Simulation summary

Within LDA, Cl substituting for O (next to 1 Ge and 2 Sn) in SnGeO4 (P2/c) (1 in 16) (remark: doubtful: it includes the strain energy of another functional's geometry) is found to have a substitutional energy of 4.74 eV.
Zn substituting for Ga in Ge2SbGaTe5 (P3m1) (1 in 4) was studied in PET-OMat-S (machine-learned potential) (remark: doubtful: it includes the strain energy of another functional's geometry), where its substitutional energy equals -0.03 eV.
Arsenic replacing selenium (AsSe) (next to 2 Ge and 1 Sn) in monoclinic SnGe3SSe3 (No. 6) (1 of 12 replaced) was studied in GGA-PBE (remark: doubtful: it includes the strain energy of another functional's geometry), where its substitutional energy equals 1.41 eV.
Within MACE-MPA-0 (machine-learned potential), phosphorus replacing selenium (PSe) (site 2 of 4) in monoclinic Hf3ZrSe8 (No. 10) (1 of 16 replaced) (remark: doubtful: it includes the strain energy of another functional's geometry) is found to have a substitutional energy of 1.76 eV.